DFT results

We ran r2SCAN on Nb6Ta3Mo2Ti [Immm] and found that its density of states within about 0.4 eV of the Fermi level is 1.182 states/eV per atom and its energy of mixing from Nb6Mo5Ti and Nb6Ta5Ti in the Immm structure is 6.696 meV/atom.

We ran PBEsol on Ti3Hf3C2N4 [P3m1] and found that its density of states within about 0.4 eV of the Fermi level is 0.312 states/eV per atom.